Computed values

HSE06 gives Cs3RbSn4Bi2Sb2 (Cm) (1 + 1 superlattice) a calculated electronic band gap of 0.33 eV.
r2SCAN gives Au3InBiSb (Cmme) (2 + 2 superlattice) a mean density of states in a window of roughly ±0.4 eV centred on EF of 0.447 states/eV per atom.